Computed values

gas-phase dissociation MoO2Et⁺ → Mo(O)Et⁺ (rearranged) + O; ωB97M-V//ωB97X-D3(BJ) (remark: not checked against measurements; unsure, as CCSD(T) disagrees; a ground state's spin is unsure); ΔE_diss(0 K) 5.41 eV
gas-phase H-loss channel [SnH2(NH2)2]⁺ → [SnH(NH2)2]⁺ + H; ωB97M-V//ωB97X-D3(BJ) (remark: not checked against measurements); ΔE_diss(0 K) 1.14 eV
gas-phase dissociation NEt3⁺ → NEt2 + C2H5⁺, parent molecule: triethylamine; ωB97M-V//ωB97X-D3(BJ) (remark: not checked against measurements); ΔE_diss(0 K) 3.78 eV
gas-phase dissociation n-C3F7OCF=CF2⁺ → CF2OCFCF2 + C2F5⁺, parent molecule: perfluoro(propyl vinyl ether); ωB97M-V//ωB97X-D3(BJ) (remark: not checked against measurements); ΔE_diss(0 K) 3.71 eV
OH⁻ loss from NiO(OH)⁻ to form NiO in the gas phase; ωB97M-V//ωB97X-D3(BJ) (remark: not checked against measurements); ΔE_diss(0 K) 4.57 eV
the gas-phase dissociation GeH2(thf)⁺ → GeH2⁺ (as loosely held pieces) + THF, thf: tetrahydrofuran; ωB97M-V//ωB97X-D3(BJ) (remark: not checked against measurements); ΔE_diss(0 K) 2.42 eV
the gas-phase dissociation Rh(acac)(CO)⁺ → Rh(acac) + CO⁺, acac: acetylacetonato; ωB97M-V//ωB97X-D3(BJ) (remark: not checked against measurements; a ground state's spin is unsure; spin-contaminated); ΔE_diss(0 K) 8.77 eV
gas-phase reaction IrO2Cl⁻ → IrO2 + Cl⁻; ωB97M-V//ωB97X-D3(BJ) (remark: not checked against measurements); ΔE_diss(0 K) 2.51 eV
gas-phase reaction BOCl⁻ → BO + Cl⁻; ωB97M-V//ωB97X-D3(BJ) (remark: not checked against measurements); ΔE_diss(0 K) 1.79 eV
gas-phase reaction CoF2(OH)⁻ → CoF2⁻ + OH; ωB97M-V//ωB97X-D3(BJ) (remark: not checked against measurements); ΔE_diss(0 K) 3.44 eV
SiH3⁻ loss from Rh(SiH3)(CO)3⁻ to form Rh(CO)3 in the gas phase; ωB97M-V//ωB97X-D3(BJ) (remark: not checked against measurements); ΔE_diss(0 K) 2.94 eV
IrCl3⁺ formation via neutral loss of OH from IrCl3(OH)⁺ in the gas phase; ωB97M-V//ωB97X-D3(BJ) (remark: not checked against measurements; a ground state's spin is unsure); ΔE_diss(0 K) 2.56 eV